At the r2SCAN+U level, As2CoO6 (P-31m) shows a mean atomic volume of 9.9 Å³/atom. At the r2SCAN+rVV10 level, Co3S5Tl (C2/m) shows a mean atomic volume of 16.5 Å³/atom. At the r2SCAN+rVV10 level, GdGe30NaSe8Te24 (R3m) shows a mean atomic volume of 26.6 Å³/atom. At the GGA-PBEsol level, Mo3Sc (P4/nmm) shows a mean atomic volume of 17.1 Å³/atom.